Computed values

With r²SCAN with HSE06 band edges, we obtain for F on O's site in Ti3GeO8 [C222] (site 8l at 0.25 0.46 0.75) (remark: further charges may be stable) an E(1+/0) - E_VBM of 3.68 eV and an E_CBM - E(1+/0) of 0.28 eV.
Calculations on Pb on Bi's site in Ca2BiO2(AsO4) [Cmc21] with r²SCAN with HSE06 band edges yield an E(0/1−) - E_VBM of 1.70 eV and an E_CBM - E(0/1−) of 2.83 eV.
With r²SCAN with HSE06 band edges, we obtain for interstitial O in BaCa(CO3)2 [P321] an E(1+/0) - E_VBM of 0.53 eV, an E_CBM - E(1+/0) of 5.57 eV, an E(0/1−) - E_VBM of 2.40 eV, an E_CBM - E(0/1−) of 3.70 eV, an E(1−/2−) - E_VBM of 3.39 eV and an E_CBM - E(1−/2−) of 2.71 eV.
With HSE06, we obtain for a calcium-on-tungsten antisite in CaWO4 [I41/a, tetragonal] an E(0/1−) - E_VBM of 2.20 eV, an E_CBM - E(0/1−) of 3.49 eV, an E(1−/2−) - E_VBM of 2.59 eV, an E_CBM - E(1−/2−) of 3.10 eV, an E(2−/4−) - E_VBM of 2.86 eV and an E_CBM - E(2−/4−) of 2.83 eV.
Calculations on a zinc-site vacancy in Sr2Zn2O2SeS [P3m1, trigonal] (Wyckoff 1c, x = 2/3, y = 1/3, z = 0.26) with HSE06 (remark: further charges may be stable) yield an E(2+/0) - E_VBM of 0.62 eV, an E_CBM - E(2+/0) of 2.48 eV, an E(0/2−) - E_VBM of 1.24 eV and an E_CBM - E(0/2−) of 1.86 eV.
Calculations on Hg on Cu's site in CuHg2AlS4 [I-4] with HSE06 (remark: further charges may be stable) yield an E(1+/0) - E_VBM of 1.33 eV and an E_CBM - E(1+/0) of 0.00 eV.
Calculations on lithium on the zinc site in wurtz-kesterite Cu2ZnSiS4 with r²SCAN with HSE06 band edges yield an E(0/1−) - E_VBM of 0.17 eV and an E_CBM - E(0/1−) of 2.88 eV.
With HSE06, we obtain for arsenic on the hafnium site in o-HfO2 [Pca21, orthorhombic] an E(1+/1−) - E_VBM of 2.47 eV and an E_CBM - E(1+/1−) of 3.62 eV.
Calculations on cobalt on the titanium site in beta-Al2TiO5 [Cmcm, orthorhombic] with r²SCAN with HSE06 band edges yield an E(2+/1+) - E_VBM of 0.34 eV, an E_CBM - E(2+/1+) of 4.41 eV, an E(1+/0) - E_VBM of 1.03 eV, an E_CBM - E(1+/0) of 3.72 eV, an E(0/1−) - E_VBM of 2.05 eV and an E_CBM - E(0/1−) of 2.70 eV.
With r²SCAN+rVV10 with HSE06 band edges, we obtain for a germanium-site vacancy in α-GeTe an E(0/1−) - E_VBM of 0.00 eV, an E_CBM - E(0/1−) of 0.72 eV, an E(1−/2−) - E_VBM of 0.00 eV and an E_CBM - E(1−/2−) of 0.72 eV.
With r²SCAN+rVV10 with HSE06 band edges, we obtain for nitrogen on the tellurium site in Cd3BeTe4 [P-43m, cubic] an E(0/1−) - E_VBM of 0.13 eV and an E_CBM - E(0/1−) of 1.97 eV.
Calculations on Cl on O's site next to a vacancy of O in wurtzite ZnO [P63mc] with PBE0 yield an E(3+/1+) - E_VBM of 1.56 eV.
With DD-RSH-CAM, we obtain for niobium on the zirconium site in Mg4ZrN4 [P-1, triclinic] an E(1+/0) - E_VBM of 2.83 eV and an E_CBM - E(1+/0) of 0.03 eV.
With r²SCAN with HSE06 band edges, we obtain for cobalt on the zirconium site in CuInZrSe3 [Cmcm, orthorhombic] (remark: further charges may be stable) an E(2−/3−) - E_VBM of 0.46 eV and an E_CBM - E(2−/3−) of 0.33 eV.
Calculations on a hydrogen interstitial in InAlN2 [Pmc21, orthorhombic] with HSE06 yield an E(1+/0) - E_VBM of 2.48 eV and an E_CBM - E(1+/0) of 0.03 eV.
With r2SCAN, we obtain for the complex formed by magnesium on the silicon site and sulfur on the carbon site in 4H-SiC (remark: at or just beyond a band edge in HSE06) an E(2+/1+) - E_VBM of -0.26 eV.
With HSE06, we obtain for an oxygen-site vacancy in Pb2ZrTiO6 [P4mm, tetragonal] (site 1b, x/a = 0.5, y/b = 0.5, z/c = 0.41) (remark: further charges may be stable) an E(2+/1+) - E_VBM of 3.01 eV, an E_CBM - E(2+/1+) of 0.00 eV, an E(1+/0) - E_VBM of 3.01 eV and an E_CBM - E(1+/0) of 0.00 eV.
Calculations on a sulfur-site vacancy in SrCuInS3 [P21/m, monoclinic] (site multiplicity 2, Wyckoff letter e, coordinates 0.78 0.25 0.47) with r²SCAN with HSE06 band edges yield an E(2+/0) - E_VBM of 0.54 eV and an E_CBM - E(2+/0) of 1.13 eV.
With PBE0, we obtain for the complex formed by calcium on the aluminum site and nitrogen on the oxygen site in corundum (Al2O3) an E(0/1−) - E_VBM of 2.67 eV and an E(1−/2−) - E_VBM of 4.56 eV.
Calculations on aluminum on the zinc site in ZnBeSi2N4 [I-4, tetragonal] with HSE06 yield an E(1+/0) - E_VBM of 4.71 eV and an E_CBM - E(1+/0) of 0.07 eV.
Calculations on Si on P's site in SrGe2P2 [P42mc] with HSE06 yield an E(0/1−) - E_VBM of 0.35 eV and an E_CBM - E(0/1−) of 0.78 eV.
Calculations on indium on the cadmium site in MgHgCd2S4 [I-42m, tetragonal] with HSE06 yield an E(1+/0) - E_VBM of 2.19 eV and an E_CBM - E(1+/0) of 0.03 eV.
With HSE06, we obtain for a hydrogen interstitial in Ba4SeS3 [Cmmm, orthorhombic] an E(1+/1−) - E_VBM of 2.04 eV and an E_CBM - E(1+/1−) of 0.95 eV.
With r²SCAN with HSE06 band edges, we obtain for N vacancy in Mg2GaPN4 [Pmn21] (site 4b at 0.22 0.81 0.09) (remark: further charges may be stable) an E(3+/2+) - E_VBM of 0.45 eV, an E_CBM - E(3+/2+) of 3.60 eV, an E(2+/1+) - E_VBM of 0.60 eV, an E_CBM - E(2+/1+) of 3.45 eV, an E(1+/0) - E_VBM of 2.33 eV and an E_CBM - E(1+/0) of 1.72 eV.